## B2 CoSi, spins alternating (111) planes
MN15-L results
density of states within about 0.4 eV of the Fermi level: 0.862 states/eV per atom
largest spin moment on one atom: 0.009 μB

## Ni3AuSn2 intermetallic (P6_3/mmc), +1.5% biaxial strain in the (0001) plane
LAK results
density of states within about 0.4 eV of the Fermi level: 0.533 states/eV per atom

## NbRu5CoAl5 (I-4m2)
DFT-PBEsol results
density of states within about 0.4 eV of the Fermi level: 0.594 states/eV per atom
shear modulus (Hill average): 113.6 GPa
Young's modulus (Hill average): 291.1 GPa
elastic constant C11: 378.2 GPa
elastic constant C12: 128.8 GPa
elastic constant C13: 153.7 GPa

## ZrTi6Sn4 intermetallic (R-3m), +2% biaxial strain in the (0001) plane
DFT (LDA) results
density of states within about 0.4 eV of the Fermi level: 1.125 states/eV per atom

## ordered NaSn1.5Ge0.5Te3 (C2/m), on the lattice of Ag2Sn3GeTe6
DFT-PBEsol results
density of states within about 0.4 eV of the Fermi level: 0.356 states/eV per atom

## Re4S5Se2Te (P3m1)
rev-vdW-DF2 results
density of states within about 0.4 eV of the Fermi level: 0.836 states/eV per atom

## ordered AgGaSe0.25S0.25Te1.5 (Pm), on the lattice of In4Ga4SeSTe6
DFT-PBEsol results
density of states within about 0.4 eV of the Fermi level: 0.318 states/eV per atom

## HfNbSnS6 (hafnium niobium tin sulfide) (P-31c)
r2SCAN+D3(BJ) results
density of states within about 0.4 eV of the Fermi level: 0.235 states/eV per atom
energy relative to the P312 order: 0.795 meV/atom

## B2Al4N3As3 (Cm)
DFT-r2SCAN results
density of states within about 0.4 eV of the Fermi level: 0.169 states/eV per atom

## ZrNbCu2Sn4 (Cmm2), P4mm order
DFT-HSE06 results
density of states within about 0.4 eV of the Fermi level: 0.253 states/eV per atom

## hexagonal VB2, on the lattice of MnB2
DFT-PBEsol results
density of states within about 0.4 eV of the Fermi level: 0.356 states/eV per atom

## CoPdB2 (cobalt palladium boride) (P2_1/c), +2% uniaxial strain along [010]
BEEF-vdW results
density of states within about 0.4 eV of the Fermi level: 0.485 states/eV per atom

## Ir2CoZn (C2/m), spins 120° spiral
DFT-PBEsol results
density of states within about 0.4 eV of the Fermi level: 1.240 states/eV per atom
largest spin moment on one atom: 0.837 μB

## SnPtS2Te2 (Imm2), +2% uniaxial strain along [010]
DFT-r2SCAN results
density of states within about 0.4 eV of the Fermi level: 0.192 states/eV per atom
energy relative to the unstrained cell: 1.611 meV/atom
uniaxial stress, positive in tension: 0.934 GPa

## TaV3Co4Si4 (tantalum vanadium cobalt silicide) (Pm)
DFT-PBEsol results
density of states within about 0.4 eV of the Fermi level: 0.694 states/eV per atom

## Sc3TiC2 (P63/mmc), at 6 GPa
PBEsol+SOC results
density of states within about 0.4 eV of the Fermi level: 1.195 states/eV per atom
largest spin moment on one atom: 0.248 μB
largest orbital moment on one atom, in size: 0.005 μB

## V2MoSe6 (vanadium molybdenum selenide) (P-1), C2/m order
BEEF-vdW results
density of states within about 0.4 eV of the Fermi level: 0.463 states/eV per atom

## MoNbS4 (molybdenum niobium sulfide) (Pmmn)
DFT (LDA) results
density of states within about 0.4 eV of the Fermi level: 0.528 states/eV per atom

## MgZrNi2 intermetallic (P4_2/mmc)
AM05 results
density of states within about 0.4 eV of the Fermi level: 0.759 states/eV per atom

## NbCoGe (Pnma)
DFT-r2SCAN results
density of states within about 0.4 eV of the Fermi level: 0.536 states/eV per atom

## ordered ScHf3As0.5P1.5 (Amm2), on the lattice of Sc2Ti6AsP3
TM results
density of states within about 0.4 eV of the Fermi level: 0.510 states/eV per atom

## Pd12CoSn3 intermetallic (P4/mmm)
DFT-r2SCAN results
density of states within about 0.4 eV of the Fermi level: 0.548 states/eV per atom
spin polarisation near the Fermi level: -8.23 %
largest spin moment on one atom: 2.336 μB

## Sc6Zr3SO2 (C2/m), +6.75% shear strain between [001] and [010]
DFT-r2SCAN results
density of states within about 0.4 eV of the Fermi level: 0.858 states/eV per atom
energy relative to the unstrained cell: 12.55 meV/atom
shear stress: 3.085 GPa

## RhCoAl2 (P4/mmm), P4/mmm order with 67% unlike pairs
DFT-r2SCAN results
remark: doubtful
density of states within about 0.4 eV of the Fermi level: 0.257 states/eV per atom
spin polarisation near the Fermi level: 28.92 %
largest spin moment on one atom: 0.810 μB

## ZrMn6AlIn3Sn2 (P-6m2), spins ferromagnetic
optB88-vdW results
density of states within about 0.4 eV of the Fermi level: 0.933 states/eV per atom
spin polarisation near the Fermi level: 3.25 %
largest spin moment on one atom: 2.114 μB

## Y3Pt4As4 (yttrium platinum arsenide) (Immm)
DFT-r2SCAN results
density of states within about 0.4 eV of the Fermi level: 0.335 states/eV per atom

## Ru5Ir2Si2Ge2 (P3m1)
mBEEF results
density of states within about 0.4 eV of the Fermi level: 0.718 states/eV per atom
spin polarisation near the Fermi level: -12.58 %
largest spin moment on one atom: 1.030 μB

## ScAl4B3N8 (P3m1)
DFT-r2SCAN results
density of states within about 0.4 eV of the Fermi level: 0.241 states/eV per atom

## Fe6CoNi5 intermetallic (P2/m)
DFT-r2SCAN results
density of states within about 0.4 eV of the Fermi level: 0.671 states/eV per atom
spin polarisation near the Fermi level: -60.06 %
largest spin moment on one atom: 2.851 μB

## CrRhPtPd intermetallic (P4mm), +3% biaxial strain in the (100) plane, other dimensions held
DFT-PBEsol results
density of states within about 0.4 eV of the Fermi level: 1.056 states/eV per atom
largest spin moment on one atom: 1.918 μB
energy relative to the unstrained cell: 39.65 meV/atom
mean in-plane stress, positive in tension: 14.07 GPa

## ordered Hf0.5Ti0.5Sn2Al3 (I-42m)
v2-sregTM results
density of states within about 0.4 eV of the Fermi level: 0.381 states/eV per atom

## SbSe2 (Pa-3)
DFT (LDA) results
density of states within about 0.4 eV of the Fermi level: 0.777 states/eV per atom